Simulation summary

GaAlN2 (P3m1), P3m1 order with 25% unlike pairs | DFT-PBEsol | calculated E_gap: 2.3 eV
trigonal ordered Sn0.2Si0.8C (P3m1, No. 156), under biaxial strain of +0.8% in the (0001) plane | DFT-PBE | calculated E_gap: 0.7 eV